Task: estimate the SOGGA result for Ti4C2PSe (#187) (remark: doubtful: it includes the strain energy of another functional's geometry).
Answer: E_f -1.13 eV atom⁻¹

Q: What does hybrid DFT (HSE06) give for CaRhPtGa2 (#129) (remark: doubtful: it includes the strain energy of another functional's geometry)?
A: The E_f is -0.95 eV atom⁻¹.

Task: estimate the vdW-DF3-opt2 result for MgCd4Se5 (#8) (remark: doubtful: it includes the strain energy of another functional's geometry).
Answer: E_f -0.70 eV atom⁻¹

Q: What does hybrid DFT (HSE06) give for Sr2PdIn2Sn4 (#139) (remark: doubtful: it includes the strain energy of another functional's geometry)?
A: The E_f is -0.45 eV atom⁻¹.